DFT results

Crystal; Space group; System; Theory; Remark; Result
Ru; P63/mmc, no. 194; brittle cleavage parallel to the (11-22) crystallographic plane, cleaved between atomic layers spaced 1.14 Å apart; PBEsol on rescaled r2SCAN geometries; not checked against measurements; "Griffith work of fracture after relaxation in a 1×1 in-plane cell (both fracture surfaces together) 7.28 J/m^2; rigid W_sep (both faces together, unrelaxed) 7.60 J/m^2; maximum traction under rigid separation (estimated at the r2SCAN peak-traction opening) 46.8 GPa"
Rh; Fm-3m, no. 225; (111) cleavage with Cu replacing Rh atoms at the fracture plane, Cu coverage 4.0 atoms nm⁻² or 1 per 4 primitive 1×1 cells, no net cell charge, cleavage through a 2.19 Å interlayer gap; r2SCAN+rVV10 on r2SCAN geometries; "not checked against measurements; r2SCAN probably overstates the clean faces' magnetism"; relaxed W_sep (total for the two surfaces) 5.11 J/m^2